Computed values

Q: What does r2SCAN give for Sc_{La} in lanthanum ruthenium platinum phosphide La₂RuPt₃P₄ (P-4m2) (sublattice concentration 1/8)?
A: The lattice constant a is 4.232 Å, the lattice constant c is 9.733 Å, the mean distance from the doped site to its 18 nearest neighbours is 3.238 Å and the change in volume per atom is -1.118 %.

Q: What does r2SCAN give for Co_{Al} in chalcopyrite copper aluminum ditelluride (sublattice concentration 1/8)?
A: The lattice constant a is 6.015 Å, the lattice constant c is 12.01 Å, the mean distance from the doped site to its 4 nearest neighbours is 2.571 Å and the change in volume per atom is -0.883 %.

As measured, USbTe (P4/nmm) has a = 4.321, c = 9.063 Å (ZrSiS type).
Q: What does PBEsol give for USbTe (P4/nmm)?
A: The lattice constant a is 4.247 Å and the lattice constant c is 8.826 Å.

Q: What does r2SCAN give for N_{C} (site 1 of 2) in Ti₄C₃Bi (P6₃/mmc) (16.7% N-doped)?
A: The lattice constant a is 3.159 Å, the lattice constant c is 23.70 Å, the mean distance from the doped site to its 6 nearest neighbours is 2.175 Å and the change in volume per atom is -0.796 %.